Calculated properties

ordered BaS0.5Te0.5 [R-3m], +1.5% biaxial strain in the (0001) plane; GW (G0W0 from PBE); calculated direct gap Eg,dir: 3.188 eV
quartz-type BPO4, +3% biaxial strain in the (0001) plane, other dimensions held; HSE06@PBE; calculated direct gap Eg,dir: 9.118 eV